Simulation summary

DFT (r2SCAN) run on hafnium titanium niobium nitride HfTi₂Nb₃N₆ in C2/m, monoclinic, -2% uniaxial strain along [001] finished: density of states within about 0.4 eV of the Fermi level = 0.404 states/eV per atom